DFT results

r2SCAN+rVV10 gives cubic PdBi4 intermetallic in Im-3m, #229 a magnetization M of 0.00 μ_B/atom. r2SCAN+rVV10 gives orthorhombic barium zinc gallium nitride (Ba4ZnGaN4) in Cmmm, #65 a crystal density of 5.56 g cm⁻³, an energy relative to the most stable decomposition products of 59 meV atom⁻¹, an atomisation energy per atom of 3.92 eV per atom and a N(EF) of 0.29 per eV per atom. HSE06 gives cubic Si20C3 in Pm-3n, #223 a calculated VBM–CBM gap of 0.42 eV. r2SCAN+rVV10 predicts that the (001) surface of orthorhombic rubidium beryllium tin telluride (Rb2BeSnTe4) in Fddd, #70 has an IP of 4.59 eV.